{"compound": "WGeSiO₆", "space_group": "P2", "method": "PBE", "theoretical smallest direct gap [eV]": 2.867}
{"compound": "HfZrTi2S8", "space_group": "C2/m", "system": "on the lattice of HfZrSn2S8", "method": "r2SCAN+rVV10", "theoretical smallest direct gap [eV]": 0.393}
{"compound": "Pb₂GaNbO₆", "space_group": "P4/mmm", "method": "HSE06@PBE", "theoretical smallest direct gap [eV]": 2.852}
{"compound": "ordered TlCl₀.₅I₀.₅", "system": "2D form", "method": "HSE06@PBE", "theoretical smallest direct gap [eV]": 2.804}
{"compound": "B1 CsF", "method": "HSE06@PBE", "theoretical smallest direct gap [eV]": 7.689}
{"compound": "wurtzite CdSe", "space_group": "P63mc", "method": "r2SCAN0", "theoretical smallest direct gap [eV]": 2.695, "experiment": "band gap 1.75 eV (wurtzite, 300 K)"}
{"compound": "CrSi2", "space_group": "P6422", "method": "PBE", "theoretical smallest direct gap [eV]": 0.524, "experiment": "smallest direct gap 0.67 eV (optical absorption)"}
{"compound": "alpha-cristobalite-like CO2", "space_group": "P41212", "method": "PBE", "theoretical smallest direct gap [eV]": 6.800}
{"compound": "Sc₂InN₃", "space_group": "Immm", "system": "-3.6% strain along [100], no Poisson relaxation", "method": "PBE", "theoretical smallest direct gap [eV]": 1.653}
{"compound": "BaCa2Sb2", "space_group": "Cmc21", "method": "HSE06@PBE", "theoretical smallest direct gap [eV]": 1.046}
{"compound": "Cd₃In₂GeO₈", "space_group": "Cm", "method": "HSE06@PBE", "theoretical smallest direct gap [eV]": 1.839}
{"compound": "W₃MoSe₆Te₂", "space_group": "Pmm2", "system": "+3.6% [010]/[001] shear strain", "method": "PBE0", "theoretical smallest direct gap [eV]": 2.121}
{"compound": "I-AuBr", "method": "PBEsol+D3(BJ)", "theoretical smallest direct gap [eV]": 1.638}
{"compound": "HfZrGe₂O₈", "space_group": "P2", "method": "LDA", "theoretical smallest direct gap [eV]": 3.279}
{"compound": "PbTe", "system": "2D form", "method": "GLLB-SC", "theoretical smallest direct gap [eV]": 1.754}
{"compound": "LiCuCl₂", "space_group": "R3̄m", "system": "under an applied pressure of 6 GPa", "method": "LDA", "theoretical smallest direct gap [eV]": 2.555}